First-principles data

[Tsu-Esaki tunnelling with the PBEsol/HSE06 barrier and PBEsol band mass] ZrN/HfO2 (1.8 nm)/SiO2 (0.7 nm) stack with 1 Ti in the cap plane, 3 vacancies in the oxygen plane and 4 vacancies in the contact plane: log₁₀ of the gate dielectric leakage = -2.50 A/cm²
[r2SCAN+rVV10] As2HgO6 (P-31m): E_form = -1.21 eV atom⁻¹